DFT results

We ran HSE12 on a (100) film of CaRuP (about 12 Å thick (on the ordered crystal's own axes), with La for the outermost Ca) and found that its calculated bandgap energy is 0.00 eV.
When CaSn2O3 in Pnma, orthorhombic is calculated with LDA, the calculated bandgap energy is 1.48 eV.
We ran PBEsol on ordered TiMo0.5W0.5Ge2Si2 in C222, orthorhombic and found that its calculated bandgap energy is 0.00 eV.
When the (100) surface of AgBiSF2 in Cmcm (3.8 Å film) is calculated with PBEsol, the calculated bandgap energy is 2.94 eV.
We ran PBEsol+DMFT on the (110) surface of NiCu4 in I4/m (4.0 Å film) and found that its calculated bandgap energy is 0.00 eV. Experimentally, bulk Cu0.8Ni0.2 (alloy) has a band gap of 0 eV (metallic, no gap).
We ran HSE06 on Rb4BeP2 in R-3m and found that its calculated bandgap energy is 1.57 eV.
When Sc2AlInN4 in Pm is calculated with DD-r2SCANH, the calculated bandgap energy is 3.93 eV.
We ran HSE06 on the ordered In0.5Ga0.5BAs2 (010) surface in P1, triclinic (slab thickness = 9.2 Å) and found that its calculated bandgap energy is 1.08 eV.
We ran HISS+SOC on KCaBrI2 in P2_1/m, monoclinic and found that its calculated bandgap energy is 5.20 eV.
When the V4Rh (010) surface in C2/m, monoclinic (slab thickness = 4.1 Å) is calculated with HSE06, the calculated bandgap energy is 0.00 eV.
When the RuZn4 (110) surface in I4/m, tetragonal (slab thickness = 4.4 Å) is calculated with HSE06, the calculated bandgap energy is 0.00 eV.
When a two-dimensional (2D) nanosheet of ordered W0.5Mo0.5STe in Pm, monoclinic (1-layer-thick film) is calculated with HSE06+D3(BJ), the calculated bandgap energy is 1.61 eV.
When the (100) surface of La5CoAu2 in Pbam (4.5 Å film) is calculated with r²SCAN, the calculated bandgap energy is 0.00 eV.
We ran HSE12s on the Ag2HgGeTe4 (100) surface in I-42m, tetragonal (slab thickness = 6.3 Å) and found that its calculated bandgap energy is 1.56 eV.
When ZrTi2V2N5 in I4/mmm, tetragonal is calculated with HSE06, the calculated bandgap energy is 0.00 eV.
When Ca3Ni2O6 in I4/mmm, tetragonal is calculated with HSE06, the calculated bandgap energy is 0.00 eV.